DFT results

Crystal	Space group	Case	Theory	Remark	Result
Rh2TaZr	P4/mmm	-	PBEsol	-	calculated band gap 0.00 eV
CdHg2ZnS4	Cm	-	Stillinger-Weber (force field)	without LO-TO splitting	highest zone-center phonon frequency 423 cm-1
AgPt5	P4/mmm	-	LDA (VWN)	doubtful	density of states within about 0.2 eV of the Fermi level 1.459 states/eV per atom
In5P2As2Sb	Cm	-0.8% uniaxial strain along [100]	r2SCAN	-	lattice constant a 14.23 Å; lattice constant b 4.330 Å; lattice constant c 10.58 Å; density 5.301 g/cm³; mean distance to the nearest neighbour 2.599 Å; shortest distance from P to its first shell of neighbours 2.551 Å
YInGaAlAs4	Pm	-	PBEsol	-	lowest optical phonon at the zone centre (negative if imaginary) 20.08 cm⁻¹
Pt2AgSi	C2/m	-	LDA	-	density of states within about 0.2 eV of the Fermi level 0.311 states/eV per atom
AlCuPdRh	F-43m	biaxial ε∥ = +3%, (111) plane	r2SCAN	-	lattice constant a 6.040 Å; density 9.054 g/cm³; mean distance to the nearest neighbour 2.524 Å; shortest distance from Cu to its first shell of neighbours 2.543 Å; longest distance from Cu to its first shell of neighbours 2.639 Å; strain normal to the (111) plane -1.861 %
K4SeTe	R-3m	-	PBEsol	-	mean electron effective mass 0.30 m_e